DFT results

[r²SCAN] rubidium lithium zinc oxide RbLiZn2O3 (No. 136): shear modulus = 38 GPa, Young's modulus = 98 GPa
[PBEsol] C40 TiSi2 (No. 180): density = 4.17 g/cm³, energy above competing phases = 15 meV/atom, states at Fermi level = 0.42 per eV per atom; vs experiment: TiSi2 (orthorhombic, Fddd): density = 3.9 g/cm³
[r²SCAN] Al3 N1 O3 (No. 166), (01-12)-oriented surface: ionization energy = 5.50 eV
[r²SCAN] Ag18 N6 O18 Pd1 Se5 (No. 143), spin polarisation off: formation energy = -0.02 eV/atom